compound; space group; method; remark; net moment [μB per atom]
OsAl3; P6_3/mmc, #194; DFT (r2SCAN); -; 0.0
Th2Al; I4/mcm; DFT (PBE); -; 0.0
TlPbPO4; Pnma, #62; vdW-DF3-opt2; -; 0.0
BaSc2Sn2; I4/mmm, #139; DFT (r2SCAN); -; 0.0
Rb2LiLuCl6; I4/m, #87; r²SCAN+rVV10; -; 0.0
PtCu3; Pm-3m, #221; DFT (r2SCAN); -; 0.0
Li2Al2Si3O10; P-1, #2; DFT (r2SCAN); -; 0.0
La2RhPt; Pm-3m, #221; DFT (r2SCAN); -; 0.0
CsOs2B2; I4/mmm, #139; r²SCAN+rVV10; -; 0.0
PrFeSi2; P2_1/m, #11; DFT (r2SCAN); 4f moments left out; 0.0
PrP; Fm-3m; DFT (PBEsol); 4f moments left out; 0.0
Lu2Ru5B4; Fmmm, #69; DFT (r2SCAN); -; 0.0
CsAu2Sn2; I4/mmm; DFT (r2SCAN); -; 0.0
LaIr; Pm-3m, #221; DFT (PBE); -; 0.0
UTiO5; P2221; r²SCAN+rVV10; -; 0.0
Na3PO4; I-43m, #217; DFT (r2SCAN); -; 0.0